Computed values

Q: What does RPBE on r2SCAN geometries give for Fe migration by the vacancy mechanism in PtAl2 [Fm-3m] (on Al's site, paired with a vacancy of Al) (remark: the same calculation in r2SCAN missed its lab check)?
A: The diffusion activation energy at constant vacancy concentration is 0.87 eV.

Q: What does r2SCAN give for La migration by the vacancy mechanism in IrO2 [P42/mnm] (on Ir's site, paired with a vacancy of Ir) (remark: this method missed its lab check; a structure wasn't relaxed in its final electronic state)?
A: The diffusion activation energy at constant vacancy concentration is 3.51 eV.

Q: What does PBEsol on r2SCAN geometries give for lanthanum diffusion by exchange with a vacancy in Ti2AlN [P6_3/mmc, #194] (Al-site substitutional–vacancy pair, vacancy also on the Al site) (remark: the same calculation in r2SCAN missed its lab check)?
A: The diffusion activation energy at constant vacancy concentration is 0.12 eV.

Task: estimate the optB86b-vdW on r2SCAN geometries result for scandium diffusion by exchange with a vacancy in hafnium diboride (HfB2) [P6/mmm, #191] (Hf-site substitutional–vacancy pair, vacancy also on the Hf site) (remark: the same calculation in r2SCAN missed its lab check; may not be converged with the cell's size).
Answer: diffusion activation energy at constant vacancy concentration 6.54 eV

Q: What does PBEsol on r2SCAN geometries give for silicon diffusion by exchange with a vacancy in ScAl [Pm-3m, #221] (Al-site substitutional–vacancy pair, vacancy also on the Al site) (remark: the same calculation in r2SCAN missed its lab check; the whole cell distorts, so it may depend on the cell's size; an upper bound)?
A: The diffusion activation energy at constant vacancy concentration is 2.37 eV.

Q: What does PBEsol on r2SCAN geometries give for Sb migration by the vacancy mechanism in TaSi2 [P6222] (on Si's site, paired with a vacancy of Si) (remark: the same calculation in r2SCAN missed its lab check)?
A: The diffusion activation energy at constant vacancy concentration is 0.56 eV.

Task: estimate the RPBE on r2SCAN geometries result for vanadium diffusion by exchange with a vacancy in zirconium diboride (ZrB2) [P6/mmm, #191] (Zr-site substitutional–vacancy pair, vacancy also on the Zr site) (remark: the same calculation in r2SCAN missed its lab check; may not be converged with the cell's size).
Answer: diffusion activation energy at constant vacancy concentration 5.08 eV

Q: What does RPBE on r2SCAN geometries give for Pt migration by the vacancy mechanism in RhSi [Pnma] (on Rh's site, paired with a vacancy of Rh, axes b < a < c) (remark: the same calculation in r2SCAN missed its lab check)?
A: The diffusion activation energy at constant vacancy concentration is 2.54 eV.

Task: estimate the PBEsol on r2SCAN geometries result for molybdenum diffusion by exchange with a vacancy in tantalum nitride (TaN) [P-62m, #189] (Ta-site substitutional–vacancy pair, vacancy also on the Ta site) (remark: the same calculation in r2SCAN missed its lab check; may not be converged with the cell's size).
Answer: diffusion activation energy at constant vacancy concentration 4.05 eV

Q: What does PBEsol on r2SCAN geometries give for aluminum diffusion by exchange with a vacancy in niobium diboride (NbB2) [P6/mmm, #191] (Nb-site substitutional–vacancy pair, vacancy also on the Nb site) (remark: the same calculation in r2SCAN missed its lab check)?
A: The diffusion activation energy at constant vacancy concentration is 5.46 eV.

Task: estimate the RPBE on r2SCAN geometries result for calcium diffusion by exchange with a vacancy in molybdenum monocarbide (MoC) [P-6m2, #187] (Mo-site substitutional–vacancy pair, vacancy also on the Mo site) (remark: the same calculation in r2SCAN missed its lab check).
Answer: diffusion activation energy at constant vacancy concentration 2.24 eV

Task: estimate the PBEsol on r2SCAN geometries result for antimony diffusion by exchange with a vacancy in ruthenium aluminide (RuAl) [Pm-3m, #221] (initial configuration Sb on Ru site plus V(Ru), ground-state pair has Sb shifted to the Al site) (remark: the same calculation in r2SCAN missed its lab check; may not be converged with the cell's size; an upper bound).
Answer: diffusion activation energy at constant vacancy concentration 2.28 eV